Calculated properties

compound, symmetry, case, theory, remark, theoretical band gap [eV], experiment
In2BP3, I-4m2, -, PBEsol, -, 0.18, -
wurtzite MgTe, P6_3mc, under biaxial strain of +0.75% in the (0001) plane, rMGGAC, -, 3.99, "unstrained MgTe (β, wurtzite, P63mc): band gap 3.49 eV (direct)"
CsRbCa2As2, P4mm, -, HSE06, -, 1.97, -
AlIn3P2AsSb, P1, uniaxial strain ε = +2% along [010], HISS, -, 1.55, -
Mg3ZnTe4, P-43m, -, HSE06, -, 2.78, -
Nb5Hf, C2/m, -1% uniaxial strain along [100], HSE12s+SOC, -, 0.00, -
Hf2RhAl3, R-3m, -, LDA, -, 0.00, -
Sc2Cu2S2TeSe, Cm, -, HSE06, -, 1.20, -
SrCaTe2, R-3m, -, optB88-vdW, -, 1.93, -
Cd3HgS3Se, Amm2, -, r2SCAN, -, 0.79, -
Pb4SSe2Te, P4/mmm, under biaxial strain of +0.5% in the (001) plane, AM05, doubtful: the gap is so narrow that the bands may be crossed or inverted, 0.11, -
Pb3Si5Ge8, R3m, in the unit cell of Sn3Si5Ge8, r²SCAN+rVV10, -, 0.00, -
SrPbSe2, P4/mmm, -, r²SCAN0, -, 2.18, -
Ba3Ca, Pmm2, -, HSE06, -, 0.00, -
HgIn2Se2Te2, C2, -, r²SCAN+rVV10, -, 0.81, -
β-Ga2O3, -, -, vdW-DF2, -, 1.49, band gap 4.9 eV (monoclinic)